Crystal & Symmetry & Method & Total magnetic moment per atom [μB/atom] \\
\hline
Au$_{3}$Sc$_{5}$ & P6$_{3}$/mcm & r2SCAN+rVV10 & 0.0 \\